Within HSEsol, BiSc5Te4 (No. 12) is found to have a density of states within about 0.4 eV of the Fermi level of 0.522 states/eV per atom.
Within hybrid DFT (HSE06), GeSi2Sn (No. 164) is found to have a calculated widest gap near the Fermi level of 0.459 eV and a calculated gap between filled and empty levels of 0.459 eV.
Within DFT-PBEsol, a (110) film of Hf2NbGa (about 7 Å thick, with Al for the outermost Ga) is found to have a work function of 4.50 eV.
The (100) surface of HfZr2Ga2 (P4/mbm) (7.2 Å film) was studied in hybrid DFT (HSE06), where its density of states within about 0.2 eV of the Fermi level equals 0.917 states/eV per atom.
Within optPBE-vdW, a (100)-oriented surface of BaIn5Ir2 (No. 71) (d_slab = 10.9 Å) is found to have a density of states within about 0.2 eV of the Fermi level of 0.566 states/eV per atom.
Within r2SCAN+D4, the (010) surface of Cu2SiS3 (Imm2) (10.8 Å film) is found to have an ionization energy of 4.73 eV.
Al3Cu2GaLa2Pt8 (No. 6) was studied in PET-OMat-S (machine-learned potential), where its volume equals 17.7 Å³ per atom.
A neutral hydrogen interstitial (H_i) in Br4ORbV (No. 5) (28-atom supercell) was studied in HISS, where its calculated widest gap near the Fermi level equals 2.250 eV, its calculated gap between filled and empty levels equals 2.250 eV and its net spin moment of the cell equals 1 μB.
Within DFT-PBEsol, the (101) surface of FePt2 (I41/amd) (7.6 Å film) is found to have a calculated band gap of 0.00 eV.
Within hybrid DFT (HSE06), a (110)-oriented surface of Ag4Zr (No. 87) (d_slab = 9.2 Å) is found to have a work function of 4.35 eV.
Within r2SCAN+D3(BJ)-ATM, a neutral O interstitial in Ti3Si2 (P4/mbm) (30-atom cell, Ti-rich) is found to have a formation energy of -4.47 eV.
CGe5Si5Sn (No. 25) was studied in DFT (r2SCAN), where its lattice constant a equals 3.823 Å, its lattice constant b equals 3.848 Å and its lattice constant c equals 16.48 Å.
Cd3S2Se (No. 9) was studied in DFT (r2SCAN), where its formation energy equals -0.78 eV per atom.
Within DFT-PBEsol, Ca substituting for Nb in A15 Nb3Pt (Pm-3n) (1 in 24) is found to have a density of states within about 0.4 eV of the Fermi level of 0.990 states/eV per atom.
Within DFT (r2SCAN), InSb2Zn2 (No. 164) is found to have a lattice constant a of 4.363 Å, a lattice constant c of 7.587 Å, a density of 6.492 g/cm³, a mean distance to the nearest neighbour of 2.814 Å and a shortest distance between two atoms of 2.730 Å.
Within DFT-PBEsol, Hf2ZrTl6Ga3 (Fmmm) is found to have a volume of 21.2 Å³ per atom.
Within PBEsol+D3(BJ), AlGa3Ge4Se4 (No. 6) (remark: doubtful: it includes the strain energy of another functional's geometry) is found to have a formation energy of -0.35 eV per atom.
Within r2SCAN+rVV10, W substituting for Mo in CaMo2O4 (Imma) (1 in 8) is found to have a net spin moment of the cell of 0.000 μB and a largest spin moment on one atom of 1.722 μB.
Within r2SCAN+SOC, the (001) surface of Rh5In6 (Immm) (6.8 Å film) is found to have a density of states within about 0.2 eV of the Fermi level of 0.446 states/eV per atom.
A (100)-oriented surface of BaCaOSb2Sr2 (No. 107) (d_slab = 7.4 Å) was studied in DFT (LDA), where its work function equals 2.40 eV.
A (100)-oriented surface of MgPd4Pt (No. 65) (d_slab = 7.8 Å) was studied in HISS, where its density of states within about 0.2 eV of the Fermi level equals 0.566 states/eV per atom.
Within DFT-PBEsol, a (010)-oriented surface of Ca2CdSb2 (No. 62) (d_slab = 4.6 Å) is found to have a mean distance to the nearest neighbour of 2.942 Å, a distance between the film's outermost nuclei of 3.254 Å and a shortest distance between two atoms of 2.902 Å.
Within HSE03, a (010)-oriented surface of AsIn3S3 (No. 8) (d_slab = 6.1 Å) (remark: doubtful: it includes the strain energy of another functional's geometry) is found to have a surface energy of 0.42 J/m².
Within hybrid DFT (HSE06), CsRbPdSe2 (C2/m) is found to have a calculated band gap of 1.91 eV.